## α-cristobalite SiO2(101) with 4.9 single Si-OH groups per nm², reaction O-SiCl3* + H → O-SiCl2* + HCl (ligand's removal by a hydrogen atom; following O-H* + SiCl4 → O-SiCl3* + HCl; the grafted Si is bonded to one O of the surface), 1.63 nm² cell
transition-state theory on ωB97M-V//r2SCAN+rVV10 results
remark: not checked against measurements
log10 of the rate of crossing the barrier in s⁻¹ (from the gas at 1 Torr, per free site, 100 °C): -6.8
log10 of the rate of crossing the barrier in s⁻¹ (from the gas at 1 Torr, per free site, 200 °C): -4.2
log10 of the rate of crossing the barrier in s⁻¹ (from the gas at 1 Torr, per free site, 300 °C): -2.5
log10 of the rate of crossing the barrier in s⁻¹ (from the gas at 1 Torr, per free site, 400 °C): -1.3

## a free-standing (112) film of 8 cation layers cut from tetragonal (P42/nmc) HfO2, indexed on a 3.6 × 3.6 × 5.2 Å cell, with 3 NH3 taken up on each face per 36 Å² cell
LDA on r2SCAN+rVV10 geometries results
remark: not checked against measurements
energy of the crystal that it was cut from relative to the bulk monoclinic (P21/c) phase: 114.6 meV per cation